{"formula": "the reaction SiH2I2* → SiH2I* + I* on Ni/Si-terminated NiSi(111) precovered with 6.9 Cl per nm²", "case": "1.16 nm² cell", "xc": "r2SCAN+rVV10//rev-vdW-DF2", "remark": "the same calculation in rev-vdW-DF2 missed its lab check on clean surfaces' barriers; the barrier may be too low, as DFT didn't follow the whole path", "reverse activation barrier from the separately adsorbed products [eV]": 1.83, "energy of the transition state relative to the gas-phase reactant [eV]": 0.82}
{"formula": "Si3H8* → SiH3SiH2SiH2* + H* on a CoSi(100) slab (Co/Si-terminated) with a preadsorbed EtCp coverage of 1.9 nm⁻²", "case": "slab area 1.56 × 10⁻¹⁴ cm² per cell", "xc": "r2SCAN+rVV10//rev-vdW-DF2", "remark": "the same calculation in rev-vdW-DF2 missed its lab check on clean surfaces' barriers; the barrier may be too low, as DFT didn't follow the whole path; the slab's lower magnetic state isn't used", "reverse activation barrier from the separately adsorbed products [eV]": 1.23, "energy of the transition state relative to the gas-phase reactant [eV]": -2.84}
{"formula": "the reaction SiH2I2* → SiH2I* + I* on Si-terminated tetragonal MoSi2(112) precovered with 19.4 Mo per nm²", "case": "1.24 nm² cell", "xc": "r2SCAN+rVV10//rev-vdW-DF2", "remark": "the same calculation in rev-vdW-DF2 missed its lab check on clean surfaces' barriers; the surface itself rearranges; the layer rearranges into a lower form than its reference; an adsorbed state may be short-lived; the path may rise further; only an estimate, as no saddle converged; a reactant or product has no intact minimum; further bonds break past the saddle", "reverse activation barrier from the separately adsorbed products [eV]": 4.28}
{"formula": "the reaction O3* → O2* + O* on Rh(111) precovered with 9.9 CO per nm²", "case": "1.01 nm² cell", "xc": "RPBE//rev-vdW-DF2", "reverse activation barrier from the separately adsorbed products [eV]": 1.77, "energy of the transition state relative to the gas-phase reactant [eV]": -0.68}
{"formula": "reaction Si3H8* → SiH3SiHSiH3* + H* on Si-terminated IrSi(011) (axes b < a < c) precovered with 5.1 F per nm²", "case": "slab area 1.57 × 10⁻¹⁴ cm² per cell", "xc": "optB88-vdW//rev-vdW-DF2", "remark": "the same calculation in rev-vdW-DF2 missed its lab check on clean surfaces' barriers; a bond is so stretched that an adsorbate may be little more than its pieces; an adsorbed state may be short-lived; the saddle is mainly another motion than the bond's breaking", "reverse activation barrier from the separately adsorbed products [eV]": 1.52}
{"formula": "cleavage of N2O* into NO* and N* on the (0001) face of ruthenium predosed with 3.1 Me-amd per square nanometre", "case": "1.59 nm² cell, Me-amd: N,N'-dimethylacetamidinate", "xc": "r2SCAN+rVV10//rev-vdW-DF2", "remark": "the same calculation in rev-vdW-DF2 missed its lab check on clean surfaces' barriers; the layer rearranges into a higher form than its reference, and a lower one may exist", "reverse activation barrier from the separately adsorbed products [eV]": 2.71}
{"formula": "SiH2I2* → SiH2I* + I* on the Si-terminated tetragonal WSi2(112) surface with 4.8 CH3/nm² preadsorbed", "case": "slab area 1.24 × 10⁻¹⁴ cm² per cell", "xc": "rev-vdW-DF2", "remark": "this method missed its lab check on clean surfaces' barriers; the surface itself rearranges; the barrier may be too high, as the path starts above the reactants' lowest state; the layer rearranges into a higher form than its reference, and a lower one may exist", "reverse activation barrier from the separately adsorbed products [eV]": 1.37}
{"formula": "the reaction SiN(CH3)2* → N(CH3)2* + Si* on Ru/Si-terminated CsCl-type RuSi(110) precovered with 6.2 C per nm²", "case": "0.97 nm² cell", "xc": "RPBE//rev-vdW-DF2", "remark": "the surface itself rearranges; the saddle has no imaginary mode on a rigid slab; the layer rearranges into a higher form than its reference, and a lower one may exist; may include a further rebuilding of the surface; the barrier may be too low, as DFT didn't follow the whole path; the saddle is mainly another motion than the bond's breaking", "reverse activation barrier from the separately adsorbed products [eV]": 1.17}
{"formula": "reaction SiH3CH3* → CH3* + SiH3* on Si-terminated MnP-type RhSi(011) (axes b < a < c) precovered with 8.8 Cl per nm²", "case": "slab area 1.58 × 10⁻¹⁴ cm² per cell", "xc": "optB88-vdW//rev-vdW-DF2", "remark": "the same calculation in rev-vdW-DF2 missed its lab check on clean surfaces' barriers; the saddle has no imaginary mode on a rigid slab", "reverse activation barrier from the separately adsorbed products [eV]": 1.23, "energy of the transition state relative to the gas-phase reactant [eV]": 0.69}
{"formula": "the reaction N2H4* → 2 NH2* on Mo(321) precovered with 2.4 (Cp) per nm²", "case": "1.67 nm² cell", "xc": "r2SCAN+rVV10//rev-vdW-DF2", "remark": "the same calculation in rev-vdW-DF2 missed its lab check on clean surfaces' barriers; the layer rearranges into a lower form than its reference; the layer has a lower arrangement that the search missed", "reverse activation barrier from the separately adsorbed products [eV]": 3.94}
{"formula": "the reaction NiCl2* → NiCl* + Cl* on Si-terminated NiSi2(111) precovered with 8.7 Cl per nm²", "case": "1.15 nm² cell", "xc": "RPBE//rev-vdW-DF2", "remark": "the surface itself rearranges; the layer rearranges into a higher form than its reference, and a lower one may exist; the saddle has no imaginary mode on a rigid slab", "reverse activation barrier from the separately adsorbed products [eV]": 0.99}
{"formula": "the reaction SiHCl3* → SiCl3* + H* on Si-terminated Mo3Si(110) precovered with 8.9 C per nm²", "case": "1.35 nm² cell", "xc": "RPBE//rev-vdW-DF2", "remark": "the surface itself rearranges; an adsorbed state may be short-lived; may include a further rebuilding of the surface", "reverse activation barrier from the separately adsorbed products [eV]": 1.71}